Q: What does DFT-PBEsol give for a substitutional arsenic impurity at the silicon site (As_{Si}) (5-fold site) in La₂ScPd₄Si₃ (C222, orthorhombic) (1 in 9)?
A: The substitution energy is -0.2 eV.

Q: What does PET-OMat-S (machine-learned potential) give for a substitutional molybdenum impurity at the tungsten site (Mo_{W}) in WMnRu₂ (Fm3̄m, cubic) (1 in 8)?
A: The substitution energy is 0.2 eV.